DFT results

When Sr2TiSnO6 [P4mm] (+2.25% biaxial strain in the (001) plane) is calculated with RPBE (remark: doubtful), the directional harmonic mean hole mass ⟨1/m_h*⟩⁻¹ is 1.125 m0.

When NSc [P6_3/mmc] (under biaxial strain of +1.5% in the (0001) plane) is calculated with LDA (remark: doubtful: the gap is so narrow that the bands may be inverted), the directional harmonic mean hole mass ⟨1/m_h*⟩⁻¹ is 0.339 m0.

We ran PBE on AlCsHf2OS5 [Amm2] and found that its directional harmonic mean hole mass ⟨1/m_h*⟩⁻¹ is 0.880 m0.

We ran PBE on ScAlN2 [P3m1] (at 5 GPa) and found that its directional harmonic mean hole mass ⟨1/m_h*⟩⁻¹ is 2.147 m0.

We ran r2SCAN on Sr3NCl3 [Pm-3m] and found that its directional harmonic mean hole mass ⟨1/m_h*⟩⁻¹ is 0.594 m0.

We ran vdW-DF2 on ordered Hf0.5Zr0.5O2 [P-4m2] (+3% [110] uniaxial strain, lateral dimensions fixed) (remark: doubtful) and found that its directional harmonic mean hole mass ⟨1/m_h*⟩⁻¹ is 1.549 m0.

We ran rev-vdW-DF2 on BiO6Pb2Ta [Pmm2] and found that its directional harmonic mean hole mass ⟨1/m_h*⟩⁻¹ is 1.415 m0.

When GeSi3O8 [C2/m] (-0.75% biaxial strain in the (100) plane) is calculated with LDA, the directional harmonic mean hole mass ⟨1/m_h*⟩⁻¹ is 1.293 m0.

We ran LDA on Cs2Pb2Br5I [Cmmm] and found that its directional harmonic mean hole mass ⟨1/m_h*⟩⁻¹ is 0.127 m0.

When thiogallate-type Al2CdS4 (+2.4% biaxial strain in (110), no Poisson relaxation) is calculated with PBEsol (remark: doubtful), the directional harmonic mean hole mass ⟨1/m_h*⟩⁻¹ is 1.466 m0.

When AlB3N4 [P3m1] is calculated with r2SCAN+D4, the directional harmonic mean hole mass ⟨1/m_h*⟩⁻¹ is 0.948 m0.

When CrSi2 [P6_422] (+2.4% [0001] uniaxial strain, lateral dimensions fixed) is calculated with r2SCAN, the directional harmonic mean hole mass ⟨1/m_h*⟩⁻¹ is 1.218 m0, the strain energy is 8.825 meV atom⁻¹ and the stress along the uniaxial loading direction (positive for tension) is 9.786 GPa. Experiment gives unstrained CrSi2 (C40, P6222) a hole mass of 5 m_e (density-of-states, approximate).